Calculated properties

rVV10 run on MnCoNi₂B₂ in No. 42 finished: density of states within about 0.2 eV of the Fermi energy = 0.872 states/eV per atom, spin polarization P close to the Fermi level = -1.43 %, largest on-site spin moment = 1.990 μB